## WGe2 (I4/mmm), scandium dopant on a tungsten site (Sc_W), 1 of 9 replaced
BEEF-vdW results
density of states within about 0.4 eV of the Fermi energy: 0.292 states/eV per atom

## Ga7AlAs8 (R3), titanium dopant on a gallium site (Ti_Ga) (site 3 of 3), 1 of 14 replaced
r2SCAN+D3(BJ) results
total magnetic moment per cell: 0.926 Bohr magnetons
largest atomic spin magnetic moment: 0.713 Bohr magnetons

## YNiSn (P31m), neutral tin-on-nickel antisite defect (Sn_Ni) (next to 6 Sn and 3 Y), vs. pure elements, 27 atoms/cell
DFT (LDA) results
remark: doubtful: it includes the strain energy of another functional's geometry
E_form: 1.6 eV

## BiAlTe3 (P21/m)
PET-OMat-S (machine-learned potential) results
remark: without LO-TO splitting
highest-frequency Γ mode without LO–TO splitting: 369 1/cm

## La6Sn2NO (Fm-3m), Bi substituting for Sn, 1 in 8
DFT-PBEsol results
density of states within about 0.4 eV of the Fermi energy: 0.801 states/eV per atom

## TaW2Re4 (I4mm)
DFT-PBEsol results
density of states within about 0.4 eV of the Fermi energy: 0.787 states/eV per atom

## Y2GaTe (C2/c), aluminum dopant on a gallium site (Al_Ga), 1 of 10 replaced
SOGGA results
remark: doubtful: it includes the strain energy of another functional's geometry
ΔE_sub: 0.6 eV

## NH4At (P-43m), phosphorus dopant on a nitrogen site (P_N), 1 of 8 replaced
r2SCAN+rVV10 results
ΔE_sub: 2.2 eV

## CaLaTi2O6 (R32), neutral titanium vacancy (V_Ti), vs. pure elements, 40 atoms/cell
DFT-r2SCAN results
remark: doubtful: it includes the strain energy of another functional's geometry
E_form: 3.8 eV

## YZr5N6 (C2/m), neutral hydrogen in an interstitial position (H_i), vs. pure elements, 36 atoms/cell
DFT-HSE06 results
remark: doubtful: it includes the strain energy of another functional's geometry
E_form: 1.3 eV

## Bi3InSe6(010) slab (P21/m), 6.2 Å thick
N12 results
electron affinity: 4.1 eV

## Ta3TiV2C6 (P3m1), germanium dopant on a carbon site (Ge_C) (site 2 of 6), 1 of 24 replaced
optB86b-vdW results
remark: doubtful: the cells may differ in a second way, such as a distortion that only some of them made, so their differences needn't come from the stated change
density of states within about 0.4 eV of the Fermi energy: 0.393 states/eV per atom

## Pt5Ni (P-62m), (10-10) surface, 12.2 Å film
DFT-PBEsol results
mean NN distance: 2.614 Å
geometric slab thickness excluding atomic radii: 10.68 Å
minimum atomic pair distance r_min: 2.570 Å

## MgZn3Se3Te (R3m)
DFT-PBEsol results
volume per atom: 25 Å3/atom

## MgTiZn2, (110) slab, ≈9-Å-thick layer
DFT-r2SCAN results
vacuum work function: 4.4 eV

## MoRu2Co (P-6m2), (11-20) surface, 4.0 Å film
DFT-r2SCAN results
net magnetization: 0.6 μB per atom